Simulation summary

AlH(CH3) adsorbed on Al-terminated Al3Ti(110) precovered with 15.0 F per nm², 1.4 nm² cell by optB88-vdW//rev-vdW-DF2 (remark: the same calculation in rev-vdW-DF2 missed its lab check on clean surfaces; the surface itself rearranges; the layer has a lower arrangement that the search missed; may include a further rebuilding of the surface) -> energy of formation from Al(s) and CH4(g) -0.47 eV
Si vacancy near the HfO2/Si(001) interface, 1.6 Å into the Si from interface 2, the lower (001) face of Si against HfO2, at a site bonded to 4 Si, Fermi level at the VBM of Si, against Si by HISS (remark: one site in one model; includes a wider rearrangement of the stack; not checked against measurements) -> E_f (q = -2) 5.06 eV
chlorine interstitial close to the amorphous HfO2/amorphous InGaZn4O7 interface, 3.2 Å into the amorphous InGaZn4O7 from interface 2, bonded to 3 Hf + 1 In + 1 Zn at charge +3, bonded to 2 Zn at charge -1, Fermi level at the VBM of amorphous InGaZn4O7, against Cl2 molecules by r2SCAN meta-GGA (remark: one site in one model; not checked against measurements) -> E_f (q = 0) 1.28 eV, E_f (q = -1) 1.96 eV
atomic O adsorbed on Rh(211) precovered with 1.7 (MeCp) per nm², 1.78 nm² cell by r2SCAN+rVV10//rev-vdW-DF2 (remark: the same calculation in rev-vdW-DF2 missed its lab check on clean surfaces; the layer has a lower arrangement that the search missed; the slab's lower magnetic state isn't used) -> formation energy ΔEf with respect to gaseous H2O and H2 0.06 eV
adsorbed N atom on O-precovered Ru(0001), O precoverage 9.8 × 10¹⁴ cm⁻², 1.02 nm² cell by optB88-vdW//rev-vdW-DF2 (remark: the same calculation in rev-vdW-DF2 missed its lab check on clean surfaces) -> formation energy ΔEf with respect to gaseous NH3 and H2 0.94 eV, ΔE_ads relative to the clean surface (positive = weaker adsorption) 1.31 eV
near-interface oxygen vacancy in a-La2O3/a-SiO2, 1.5 Å into the amorphous La2O3 from interface 2, at a site bonded to 4 La, Fermi level at the VBM of amorphous La2O3, against O2 molecules by HSE06 hybrid DFT (remark: one site in one model; the defect moves or rebonds away from this site; not converged with the cell's size; not checked against measurements) -> E_f (q = -1) 10.06 eV
adsorbed H atom on I-precovered Mo(321), I precoverage 6.3 × 10¹⁴ cm⁻², 1.11 nm² cell by optB88-vdW//rev-vdW-DF2 (remark: the same calculation in rev-vdW-DF2 missed its lab check on clean surfaces) -> ΔEf (vs. H2(g)) -0.56 eV, ΔE_ads relative to the clean surface (positive = weaker adsorption) 0.20 eV
interstitial F in amorphous In2O3, at a site where it rests at charge -1 as a fluoride ion, with F bonded to In at 2.17 Å, In at 2.19 Å, In at 2.59 Å, Fermi level at the conduction band minimum, against ½F2 by HISS (remark: a learned potential made the glass; not checked against measurements; one site in one model) -> E_f (q = -1) -3.18 eV
NH2 on (010)-oriented ScSi with a mixed Sc/Si terminating layer (crystal axes chosen so that c < a < b) by RPBE//rev-vdW-DF2 (remark: the same calculation in rev-vdW-DF2 missed its lab check) -> formation energy ΔEf with respect to gaseous NH3 and H2 -1.01 eV
CH adsorbed on Si-terminated NbSi2(10-12) precovered with 3.9 Cl per nm², 1.53 nm² cell by rev-vdW-DF2 (remark: this method missed its lab check on clean surfaces) -> formation energy ΔEf with respect to gaseous CH4 and H2 0.56 eV, ΔE_ads relative to the clean surface (positive = weaker adsorption) -0.18 eV
atomic H adsorbed on Si-terminated IrSi(011) (axes b < a < c) precovered with 4.4 PF3 per nm², 1.57 nm² cell by r2SCAN+rVV10//rev-vdW-DF2 (remark: the same calculation in rev-vdW-DF2 missed its lab check on clean surfaces) -> ΔEf (vs. H2(g)) -0.39 eV, ΔE_ads relative to the clean surface (positive = weaker adsorption) 0.14 eV
Al(CH3)2 adsorbed on Al-terminated γ-TiAl(110) precovered with 17.5 Al per nm², 1.37 nm² cell by optB88-vdW//rev-vdW-DF2 (remark: the same calculation in rev-vdW-DF2 missed its lab check on clean surfaces; an adsorbed state may be short-lived) -> E_form (ref. Al(s), CH4(g), H2(g)) 0.58 eV, ΔE_ads relative to the clean surface (positive = weaker adsorption) 0.16 eV
V_O near an interface of Hf0.5Zr0.5O2/SiO2/Si(001), 0.1 Å into the amorphous Hf0.5Zr0.5O2 from interface 2, the first interface of SiO2 with Hf0.5Zr0.5O2, at a site bonded to 1 Si + 2 Zr, Fermi level at the VBM of Si, against O2 molecules by r2SCAN meta-GGA (remark: one site in one model; not converged with the cell's size; not checked against measurements) -> E_f (q = 0) 5.64 eV, E_f (q = -1) 6.58 eV
Al(N(CH3)2)2Cp adsorbed on Al/Cu-terminated η2-CuAl(001) (axes b < c < a) by RPBE//rev-vdW-DF2 (remark: the same calculation in rev-vdW-DF2 missed its lab check; an adsorbate's ring lies on the surface, and has nearly left its metal) -> formation energy referenced to the free CpAl(N(CH3)2)2 molecule -1.01 eV, formation energy relative to Al(s), CH4(g), NH3(g) and H2(g) 9.96 eV
interstitial H atom near the interface of Al2O3 with Al0.25Ga0.75N(0001), 2.4 Å into the Al0.25Ga0.75N from interface 2, the N face, (000-1), of Al0.25Ga0.75N against Al2O3, bonded to 1 N at charge +1, bonded to 2 Al + 1 Ga at charge -1, Fermi level at the VBM of Al0.25Ga0.75N, against H2 molecules by HSE06 hybrid DFT (remark: one site in one model; not checked against measurements) -> E_f (q = +1) -1.69 eV, E_f (q = 0) 2.92 eV, E_f (q = -1) 4.83 eV
O vacancy holding one H in amorphous In-Ti oxide (In:Ti = 5:1), mean over sites, Fermi level at the conduction band minimum, against ½O2 and ½H2 by r2SCAN meta-GGA (remark: a learned potential made the glass; not checked against measurements; single trapped electrons weren't searched, and may be lower in hybrids) -> E_f (q = +1) 3.11 eV
near-interface oxygen vacancy in a-ZrO2/a-Al2O3, 3.2 Å into the amorphous ZrO2 from interface 1, at a site bonded to 3 Zr, Fermi level at the VBM of amorphous ZrO2, against O2 molecules by r2SCAN meta-GGA (remark: one site in one model; not checked against measurements) -> E_f (q = +1) 2.31 eV, E_f (q = 0) 5.96 eV
As-vacancy defect near the interface of pseudomorphically strained In0.5Al0.5As on In0.5Ga0.5As(001), 5.1 Å into the In0.5Al0.5As from interface 1, at a site bonded to 2 Al + 2 In, Fermi level at the VBM of In0.5Ga0.5As, against grey As by r2SCAN meta-GGA (remark: one site in one model; not checked against measurements) -> E_f (q = +1) 2.79 eV, E_f (q = 0) 3.38 eV, E_f (q = -1) 3.85 eV
single H atom on CoAl(110) (Al/Co termination) with 6.6 preadsorbed CH3 per nm², 0.91 nm² cell by RPBE//rev-vdW-DF2 (remark: the same calculation in rev-vdW-DF2 missed its lab check on clean surfaces) -> ΔEf (vs. H2(g)) -0.36 eV, ΔE_ads relative to the clean surface (positive = weaker adsorption) 0.24 eV
AlCl2* on Al-terminated D0₂₃ (tI16) ZrAl3(110) by RPBE//rev-vdW-DF2 (remark: the same calculation in rev-vdW-DF2 missed its lab check) -> E_form (ref. Al(s), HCl(g), H2(g)) -2.83 eV
N interstitial defect near the interface between SiO2 and the underlying Si3N4, 1.2 Å into the amorphous SiO2 from interface 1, bonded to 1 N at charge +3, bonded to 3 Si at charge -3, Fermi level at the VBM of amorphous Si3N4, against N2 molecules by HISS (remark: one site in one model; the defect moves or rebonds away from this site; its depth differs with its charge; not checked against measurements) -> E_f (q = +1) 1.73 eV, E_f (q = -1) 4.81 eV
Hf(NH3)F2 on Hf/N-terminated HfN(100) by RPBE//rev-vdW-DF2 (remark: the same calculation in rev-vdW-DF2 missed its lab check; some starts fell apart, so it may be short-lived) -> formation energy relative to Hf(s), HF(g), NH3(g) and H2(g) -4.25 eV
vacant oxygen site near the boundary between (11-20)-oriented ZnO and its amorphous Al2O3 overlayer, 2.1 Å into the amorphous Al2O3 from interface 1, at a site bonded to 3 Al, Fermi level at the VBM of ZnO, against O2 molecules by HISS (remark: one site in one model; not converged with the cell's size; a lower structure may be missing; not checked against measurements) -> E_f (q = +2) -2.19 eV
an O vacancy in amorphous In-Si oxide (In:Si = 5:1), mean over 6 sites with 4 In around the O site, Fermi level at the conduction band minimum, against ½O2 by HSE06 hybrid DFT (remark: a learned potential made the glass; not checked against measurements; some of its traps are shallow in r2SCAN, and may ionise in a larger cell) -> E_f (q = 0) 3.17 eV
near-interface N_O in an a-HfO2/a-InGa3Zn2O8 stack, 2.3 Å into the amorphous InGa3Zn2O8 from interface 1, at a site bonded to 2 Ga + 1 In, Fermi level at the VBM of amorphous InGa3Zn2O8, against N2 molecules and O2 molecules by HSE06 hybrid DFT (remark: one site in one model; includes a wider rearrangement of the stack; not checked against measurements) -> E_f (q = 0) 4.28 eV
F on O's site in amorphous In-Ga oxide (In:Ga = 1:5), at an O site originally bonded to Ga at 1.89 Å, Ga at 1.93 Å, Ga at 2.06 Å, Ga at 2.28 Å, Fermi level at the conduction band minimum, against ½F2 and ½O2 by DD-PBE0 (remark: a learned potential made the glass; not checked against measurements; one site in one model; includes a lasting rearrangement of the glass) -> E_f (q = +1) -0.64 eV
CHOH adsorbate on Ni2Al3(10-11), Al-terminated by rev-vdW-DF2 (remark: this method missed its lab check) -> formation energy taking CH4(g), H2O(g) and H2(g) as reference states 1.02 eV
SiH2Cl adsorbed on Si-terminated Mo3Si(110) precovered with 3.0 CO per nm², 1.35 nm² cell by rev-vdW-DF2 (remark: this method missed its lab check on clean surfaces) -> formation energy taking SiH4(g), HCl(g) and H2(g) as reference states -2.00 eV, ΔE_ads relative to the clean surface (positive = weaker adsorption) -0.01 eV
Al(N(CH3)2)(EtCp) adsorbed on Al/Ru-terminated RuAl(110) by RPBE//rev-vdW-DF2 (remark: the same calculation in rev-vdW-DF2 missed its lab check; an adsorbate's ring lies on the surface, and has nearly left its metal; some starts fell apart, so it may be short-lived) -> formation energy relative to Al(s), CH4(g), NH3(g) and H2(g) 9.32 eV
CHCHN/NiSi(010) (Ni/Si-terminated, axis convention b < a < c) by rev-vdW-DF2 (remark: this method missed its lab check) -> formation energy taking CH4(g), NH3(g) and H2(g) as reference states 2.07 eV
interstitial O in amorphous In-Ga oxide (In:Ga = 3:1), at a site where it rests at charge 0 as a peroxide ion, with O bonded to In at 2.11 Å, In at 2.13 Å, and O bonded to In at 2.12 Å, Ga at 2.14 Å, Fermi level at the conduction band minimum, against ½O2 by HISS (remark: a learned potential made the glass; not checked against measurements, and a related check on crystals missed; a single hole may be bound too weakly; one site in one model; includes a lasting rearrangement of the glass) -> E_f (q = -1) -0.10 eV
CH3N adsorbate on NiAl(100), Al-terminated by r2SCAN+rVV10//rev-vdW-DF2 (remark: the same calculation in rev-vdW-DF2 missed its lab check) -> formation energy taking CH4(g), NH3(g) and H2(g) as reference states 0.19 eV